Computed values

At the rev-vdW-DF2//r2SCAN+rVV10 level, the etch step (*Ge)(*GeH)(*Si)Si(OH) + HF(g) + HF(g) → (*Ge)(*GeH)(*Si)SiF + HF(g) + H2O(g) (HF replacing OH, with a second HF as the proton's relay) on mixed OH/H termination of Si0.5Ge0.5(100), with OH on the dimer Si and H on the dimer Ge, on alternate sides of the row (initial bond lengths at one Si site: Si–O 1.66 Å, Si–Si 2.37 Å, Si–Ge 2.39 and 2.46 Å, cell area 1.22 nm²) (remark: not checked against measurements; one random arrangement of the alloy) shows a co-adsorption energy of both molecules before reaction (negative if bound) of -1.07 eV, a reaction energy (from the separated reactants to the separated products) of -0.39 eV, a reaction energy (from the separated reactants to the adsorbed products, before desorption) of -1.16 eV and a desorption energy of both gaseous products of 0.77 eV. At the rev-vdW-DF2//r2SCAN+rVV10 level, the etch step (*Si)(*SiH)Si(OH)2 + H2O(g) + H2O(g) → (*Si)Si(OH)3 + *SiH2 + H2O(g) (H2O breaking the Si-Si chain bond, with a second H2O as the proton's relay; once the site has reacted with 1 H2O) on Si(110), with one H on each top Si atom (1.25 nm² cell) (remark: not checked against measurements) shows a co-adsorption energy of both molecules before reaction (negative if bound) of -0.96 eV, a reaction energy (from the separated reactants to the separated products) of -0.21 eV, a reaction energy (from the separated reactants to the adsorbed products, before desorption) of -0.34 eV and a desorption energy of the gaseous product of 0.13 eV. At the r2SCAN+rVV10 level, the etch step (*N)2(*NH)Ge(NH2) + HF(g) + H2O(g) → (*N)2(*NH)GeF + H2O(g) + NH3(g) (HF replacing NH2, with H2O as the proton's relay; Ge in place of the reacting Si atom) on (0001) face of beta-Si3N4 carrying 6.0 NH2 and 6.0 NH groups per square nanometer (computational cell spanning 1.50 nm² in the surface plane) (remark: not checked against measurements) shows a co-adsorption energy of both molecules before reaction (negative if bound) of -1.57 eV. At the r2SCAN+rVV10 level, the etch step (*NH)(*O)2SiF + HF(g) + NH3(g) → (*O)2SiF2···*NH2 + NH3(g) (HF adding across the Si-N back bond, with NH3 as the proton's relay; NH in place of one of the site's O neighbours) on SiO2(101) (α-cristobalite) with a surface hydroxyl density of 4.9 nm⁻² in the form of single silanols (simulation cell with a 1.63 nm² cross-section parallel to the surface) (remark: not checked against measurements; a proton is already shared or passed in the adsorbed state) shows a co-adsorption energy of both molecules before reaction (negative if bound) of -1.63 eV. According to rev-vdW-DF2//r2SCAN+rVV10, the etch step *Al + *OH + HCl(g) + H2O(g) → *Al-Cl + H2O(g) + H2O(g) (HCl turning OH into H2O, with H2O as the proton's relay) on alpha-Al2O3(0001) bearing 5.1 terminal OH/nm² and 5.1 bridging OH/nm² (computational cell spanning 1.37 nm² in the surface plane) (remark: not checked against measurements) has a co-adsorption energy of both molecules before reaction (negative if bound) of -1.23 eV, a reaction energy (from the separated reactants to the separated products) of -0.22 eV, a reaction energy (from the separated reactants to the separated products, at the best site found) of -0.31 eV, a reaction energy (from the separated reactants to the adsorbed products, before desorption) of -1.89 eV and a desorption energy of both gaseous products of 1.68 eV. According to HSE06-D3(BJ)//r2SCAN+rVV10, the etch step *YF3 + *O + HF(g) + H2O(g) → *YF3-F + *O-H + H2O(g) (HF splitting its H-F bond over YF3 and O, with H2O as the proton's relay) on fluorinated bixbyite Y2O3(111), with 9.3 F per nm² (computational cell spanning 1.94 nm² in the surface plane) (remark: not checked against measurements; the surface has many forms, and lower ones may exist) has a co-adsorption energy of both molecules before reaction (negative if bound) of -1.42 eV, a reaction energy (from the separated reactants to the separated products) of -0.16 eV and a reaction energy (from the separated reactants to the adsorbed products, before desorption) of -0.99 eV. At the r2SCAN+rVV10 level, the etch step *Ga + *OH + HF(g) + H2O(g) → *Ga-F + H2O(g) + H2O(g) (HF turning OH into H2O, with H2O as the proton's relay) on hydroxylated β-Ga2O3(010), with 5.8 terminal OH and 5.8 bridging OH per nm² (1.37 nm² cell) (remark: not checked against measurements) shows a co-adsorption energy of both molecules before reaction (negative if bound) of -1.49 eV, a reaction energy (from the separated reactants to the separated products) of 0.14 eV, a reaction energy (from the separated reactants to the separated products, at the best site found) of -0.42 eV and a reaction energy (from the separated reactants to the adsorbed products, before desorption) of -1.97 eV. According to RPBE//r2SCAN+rVV10, the etch step *GaCl2 + *N + HF(g) + HF(g) → *GaCl2-F + *N-H + HF(g), where F is shared with Ga and Ga (HF splitting its H-F bond over GaCl2 and N, with a second HF as the proton's relay) on GaN(0001), with three Cl for every four top Ga atoms (1.05 nm² cell) (remark: not checked against measurements; the polar slab has an unscreened field) has a co-adsorption energy of both molecules before reaction (negative if bound) of 0.29 eV. At the rev-vdW-DF2//r2SCAN+rVV10 level, the etch step *Zn + *SH + HF(g) + HF(g) → *Zn-F + HF(g) + H2S(g) (HF turning SH into H2S, with a second HF as the proton's relay) on zinc-blende ZnS(110), one H2S per outermost Zn, one in three present as SH + H (simulation cell with a 1.22 nm² cross-section parallel to the surface) (remark: not checked against measurements; the reference surface relaxed to a lower form) shows a co-adsorption energy of both molecules before reaction (negative if bound) of -0.91 eV and a reaction energy (from the separated reactants to the separated products, at the best site found) of 0.13 eV. According to HSE06-D3(BJ)//r2SCAN+rVV10, the etch step *Ga + *AsH + HF(g) + HF(g) → *Ga-F + *AsH-H + HF(g) (HF splitting its H-F bond over Ga and AsH, with a second HF as the proton's relay) on GaAs(100)-(2×2), ending in As dimers with one H each (simulation cell with a 1.28 nm² cross-section parallel to the surface) (remark: not checked against measurements) has a co-adsorption energy of both molecules before reaction (negative if bound) of -0.78 eV, a reaction energy (from the separated reactants to the separated products) of 0.08 eV, a reaction energy (from the separated reactants to the adsorbed products, before desorption) of -0.37 eV and a desorption energy of the gaseous product of 0.45 eV. At the RPBE//r2SCAN+rVV10 level, the etch step (*Ge)2Ge(OH)2 + H2O(g) + H2O(g) → (*Ge)Ge(OH)3 + *GeH + H2O(g) (H2O breaking the Ge-Ge back bond, with a second H2O as the proton's relay; once the site has reacted with 1 H2O) on (111) surface of germanium with every outermost atom terminated by a single hydrogen atom (computational cell spanning 1.25 nm² in the surface plane) (remark: not checked against measurements) shows a co-adsorption energy of both molecules before reaction (negative if bound) of -0.36 eV, a reaction energy (from the separated reactants to the separated products) of 0.67 eV, a reaction energy (from the separated reactants to the separated products, at the best site found) of 0.64 eV, a reaction energy (from the separated reactants to the adsorbed products, before desorption) of 0.72 eV and a desorption energy of the gaseous product of -0.05 eV. According to RPBE//r2SCAN+rVV10, the etch step *Hf + *OH + HF(g) + HF(g) → *Hf-F + HF(g) + H2O(g) (HF turning OH into H2O, with a second HF as the proton's relay) on monoclinic HfO2(001) with 7.6 bridging OH nm⁻² (simulation cell with a 1.06 nm² cross-section parallel to the surface) (remark: not checked against measurements) has a co-adsorption energy of both molecules before reaction (negative if bound) of -0.52 eV, a reaction energy (from the separated reactants to the separated products) of -0.28 eV, a reaction energy (from the separated reactants to the separated products, at the best site found) of -0.57 eV and a reaction energy (from the separated reactants to the adsorbed products, before desorption) of -1.01 eV.